Computed values

## Mg2BiSbO6 in R-3
SevenNet-l3i5 (machine-learned potential) results
E_form: -1.89 eV/atom

## TiTaW2Si2 in Fmm2, #42
DFT (PBEsol) results
E_form: -0.47 eV/atom

## SrAu2AlSn in Imm2
PBEsol+D3 results
remark: doubtful: it includes the strain energy of another functional's geometry
E_form: -0.57 eV/atom

## EuSnSeTe in R-3m, #166
PET-OMat-S (machine-learned potential) results
E_form: -1.09 eV/atom

## LiHfRhSi in F-43m, #216
DFT-LDA results
E_form: -0.82 eV/atom

## Ca2MgAl3 in R-3m
r²SCAN+D3(BJ)-ATM results
E_form: -0.29 eV/atom

## Pb2GeSiTe8 in C2/m, #12
DFT (PBEsol) results
E_form: 0.09 eV/atom

## LaPdCuGa in R3m, #160
DFT (r2SCAN) results
E_form: -0.60 eV/atom

## Hf2SnNbSe8 in P3m1, #156
hybrid DFT (HSE06) results
remark: doubtful: it includes the strain energy of another functional's geometry
E_form: -1.06 eV/atom

## C2INO in P-1
r²SCAN+D3(BJ) results
E_form: 0.04 eV/atom

## CaRhGe3 in I4mm, #107
DFT-LDA results
E_form: -0.61 eV/atom

## LaPtSi2 in R-3m
vdW-DF3-opt1 results
remark: doubtful: it includes the strain energy of another functional's geometry
E_form: -0.95 eV/atom

## ordered In0.2Ga0.8Sb in Imm2, #44
hybrid DFT (HSE06) results
remark: doubtful: it includes the strain energy of another functional's geometry
E_form: -0.24 eV/atom

## TeAsI in P3m1
r²SCAN+D3(BJ) results
E_form: -0.24 eV/atom

## SnPb3O4 in I4mm
MACE-MPA-0 (machine-learned potential) results
E_form: -1.31 eV/atom

## Ti4Ta4SeS3 in I4mm, #107
DFT-LDA results
remark: doubtful: it includes the strain energy of another functional's geometry
E_form: -0.97 eV/atom

## Rb2BiOF5 in I4mm, #107
hybrid DFT (HSE06) results
E_form: -2.17 eV/atom

## LaNbSe4 in C2/c
DFT (r2SCAN) results
E_form: -1.39 eV/atom

## KNa2AuSe2 in Pnnm, #58
N12 results
E_form: -0.75 eV/atom

## NiSiP in F-43m, #216
DFT (r2SCAN) results
E_form: -0.12 eV/atom

## VSi2 in Fddd, #70
RPA@r²SCAN results
E_form: -0.37 eV/atom
experimental value: VSi2 (hexagonal, P6222): formation enthalpy = -125.6 kJ/mol, or -0.4339 eV/atom

## Pb3CdSSe3 in Cm
vdW-DF3-opt1 results
remark: doubtful: it includes the strain energy of another functional's geometry
E_form: -0.57 eV/atom

## ordered GaAs0.5Sb0.5 in Pmm2, #25
optB86b-vdW results
remark: doubtful: it includes the strain energy of another functional's geometry
E_form: -0.19 eV/atom

## CuCd2GaSe4 in I-4
hybrid DFT (HSE06) results
E_form: -0.69 eV/atom

## IrPd5As in P4/mmm
hybrid DFT (HSE06) results
remark: doubtful: it includes the strain energy of another functional's geometry
E_form: -0.17 eV/atom

## Sb4Si3GeS4 in I-42m
TM results
remark: doubtful: it includes the strain energy of another functional's geometry
E_form: 0.09 eV/atom

## WPt2 in Cmcm
DFT (PBEsol) results
E_form: -0.37 eV/atom

## CsNa5H4F2 in Cmmm, #65
DFT (PBEsol) results
E_form: -0.92 eV/atom

## CdAlBiS in R3m, #160
DFT (r2SCAN) results
E_form: -0.44 eV/atom

## LaYCoNiSe6 in R3, #146
rSCAN results
E_form: -1.11 eV/atom

## AuInSn in P2/m, #10
r²SCAN+SOC results
E_form: -0.05 eV/atom

## ZrTa2N in P4/nmm, #129
PET-MAD-S 1.6 (machine-learned potential) results
E_form: -0.96 eV/atom